With DFT (r2SCAN), we obtain for carbon substituting for oxygen together with added hydrogen near the amorphous HfO2/amorphous In3GaZn2O8 interface (d_int = 6.4 Å (in a-In3GaZn2O8, from interface #2)) (remark: one site in one model; includes a wider rearrangement of the stack; the passivant doesn't stay bonded at the defect; not checked against measurements) a reaction energy of passivation with H2 as the atomic reservoir, E_F at midgap of amorphous In3GaZn2O8 (negative if exothermic) of -1.75 eV.
Calculations on Zn on Ga's site with added H near the interface of Al2O3 on GaN(0001) (3.4 Å into the GaN from interface 1, the Ga face, (0001), of GaN against Al2O3) with hybrid DFT (HSE06) (remark: one site in one model; not checked against measurements) yield a passivation energy ΔE_pass w.r.t. molecular H2 at E_F − E_VBM = E_g/2 in GaN (< 0 if exothermic) of -0.37 eV.
With hybrid DFT (HSE06), we obtain for N on Si's site with added H near the interface of Si4O5N2 on Si(001) (2.1 Å into the Si from interface 1) (remark: one site in one model; includes a wider rearrangement of the stack; the passivant doesn't stay bonded at the defect; not checked against measurements) a passivation reaction energy referenced to molecular H2 (E_F at Si mid-gap, negative = exothermic) of -0.80 eV.
Calculations on a Ga vacancy with added 2 H near the interface of amorphous Al2O3 on amorphous InGaZnO4 (d_int = 2.2 Å (in a-InGaZnO4, from interface #1)) with HISS (remark: one site in one model; includes a wider rearrangement of the stack; not checked against measurements) yield a reaction energy of passivation with H2 as the atomic reservoir, E_F at midgap of amorphous InGaZnO4 (negative if exothermic) of -4.25 eV.